DFT results

bare Pt(111), surface Pt atom (bonded to 9 Pt, and to C of the adsorbate; 0.2 Å above the adsorbate-free surface's top heavy atom; one of 2 alike) beside reacted GaEt3 (split into C2H5Ga (on Pt) and 2 × C2H5 (on Pt)), coverage 0.94 per nm² / r2SCAN on r2SCAN+rVV10 geometries (remark: other products may be lower) / ground-state q_Bader(Pt): 0.06 e / Bader charge on core-ionised Pt, counting the hole's positive charge: 0.09 e
V_P near the HfO2/InP(001) interface with In termination, 2.0 Å into the InP from interface 2, the lower cation-terminated (001) face of InP against HfO2, at a site bonded to 4 In / HSE (remark: one site in one model; a metastable level; this method missed its lab check) / trap energy E_T − E_v in InP band-edge reference, vertical transition +2 → +1: 0.96 eV / E_relax after vertical transition (+2 → +1): 0.70 eV / trap energy E_T − E_v in InP band-edge reference, vertical transition +1 → +2: -0.29 eV / E_relax after vertical transition (+1 → +2): 0.54 eV / mass-weighted distortion ΔQ (+2/+1): 9.3 amu^½ Å